{"formula": "FeMnB₃(001) slab", "sg": "#63", "case": "7.4 Å thick", "xc": "PBEsol", "electronic DOS in a window of about ±0.2 eV centered on the Fermi energy [states/eV per atom]": 0.480, "spin polarization around the Fermi energy [%]": -22.37, "max. atomic spin moment m_s [Bohr magnetons]": 2.292}
{"formula": "Mo₃V₅(110) slab", "sg": "#123", "case": "6.4 Å thick", "xc": "HSE06", "remark": "doubtful", "electronic DOS in a window of about ±0.2 eV centered on the Fermi energy [states/eV per atom]": 0.812}
{"formula": "Ni₂Sc₃Mg(110) slab", "sg": "#123", "case": "4.4 Å thick", "xc": "r²SCAN+rVV10", "electronic DOS in a window of about ±0.2 eV centered on the Fermi energy [states/eV per atom]": 0.873}
{"formula": "CuRh(101) slab", "sg": "#141", "case": "9.9 Å thick", "xc": "PBEsol", "electronic DOS in a window of about ±0.2 eV centered on the Fermi energy [states/eV per atom]": 1.411}